DFT results

BLYP gives LaPdGa2Si (I4mm) a density of states within about 0.2 eV of the Fermi energy of 0.374 states/eV per atom. PET-OMat-S+D3(BJ) (machine-learned potential) gives C4H9N (P21/c) (sheared by +2.25% between the [100] and [010] axes) a strain energy Es of 0.294 meV per atom and a τ_shear of 0.135 GPa.